Simulation summary

r2SCAN+rVV10 predicts that AuHg3Ag8Ge4Te8S8 (space group P1) has a density of 6.40 g/cc, an energy relative to competing phases of 68 meV atom⁻¹, an atomization energy per atom of 3.03 eV atom⁻¹ and a D(E_F) of 0.23 per eV per atom.